{"compound": "monoclinic ZrO2", "system": "technetium substituting for zirconium, net spin 2 μB at charge -1 and 1 μB at charge -2", "method": "HISS", "remark": "the spin is unsure; the host also self-traps holes; such values missed their lab check", "emission width at 0 K (hole capture at charge -2) [eV]": 0.57}
{"compound": "GaAs", "system": "tantalum substituting for gallium, net spin 0 μB at charge +2 and 1 μB at charge +1", "method": "HSE06 hybrid DFT", "remark": "such values missed their lab check", "emission width at 0 K (electron capture at charge +2) [eV]": 0.12}
{"compound": "monoclinic HfO2", "space_group": "P21/c", "system": "Ba on Hf's site next to Ta on Hf's site, net spin 1 μB at charge -2 and 2 μB at charge -3", "method": "HSE06 hybrid DFT", "remark": "the spin is unsure; the pair isn't bound at some charges; the host also self-traps holes; such values missed their lab check", "emission width at 0 K (hole capture at charge -3) [eV]": 0.50}
{"compound": "BN", "space_group": "F-43m", "system": "manganese substituting for boron, net spin 4 μB at charge 0 and 5 μB at charge -1", "method": "r2SCAN meta-GGA", "remark": "such values missed their lab check", "emission width at 0 K (electron capture at charge 0) [eV]": 0.58, "emission width at 0 K (hole capture at charge -1) [eV]": 0.55}